| crystal | system | theory | remark | result |
|---|---|---|---|---|
| amorphous InGaZnO4 slab, bare before 1.7 HCl per nm² were added | recoil ejection of Cl from the surface, single trajectory, Cl bonded to 1 surface Ga atom and 0.61 Å lower than the highest atom, given 5.158 eV of kinetic energy along the outward normal, 1.16 nm² supercell, T = 0 K | r²SCAN molecular dynamics | a learned potential made the glass | outward z-displacement of Cl at time 10.3 fs 0.53 Å; outward z-displacement of Cl at time 20.8 fs 1.00 Å; outward z-displacement of Cl at time 34.3 fs 1.52 Å; outward z-displacement of Cl at time 50.8 fs 2.04 Å; outward z-displacement of Cl at time 68.8 fs 2.51 Å; outward z-displacement of Cl at time 91.3 fs 3.03 Å |
| Cl-modified Cu(111) (18.2 Cl nm⁻² added to the bare surface) | recoil ejection of Cl from the surface, single trajectory, topmost Cl bonded to 2 Cu atoms of the slab and given 4.337 eV of kinetic energy along the outward normal, 0.66 nm² supercell, T = 0 K | r²SCAN molecular dynamics | - | outward z-displacement of Cl at time 10.64 fs 0.50 Å; outward z-displacement of Cl at time 23.57 fs 1.03 Å; outward z-displacement of Cl at time 39.36 fs 1.56 Å; outward z-displacement of Cl at time 58.95 fs 2.07 Å; outward z-displacement of Cl at time 78.18 fs 2.50 Å |
| amorphous HfO2 with 6.7 OH per nm², then modified (added HCl: 0.8 per nm²) | recoil ejection of Cl from the surface, kick along the outward normal to the Cl atom, which has 1 Cl-Hf bond to the surface and lies 1.27 Å below the highest atom, 1.19 nm² cell at 0 K, one trajectory after a recoil of 6.928 eV | r²SCAN molecular dynamics | a learned potential made the glass | outward z-displacement of Cl at time 8.7 fs 0.53 Å; outward z-displacement of Cl at time 17.7 fs 1.05 Å; outward z-displacement of Cl at time 26.7 fs 1.54 Å; outward z-displacement of Cl at time 35.7 fs 2.01 Å; outward z-displacement of Cl at time 46.2 fs 2.54 Å; outward z-displacement of Cl at time 56.7 fs 3.03 Å |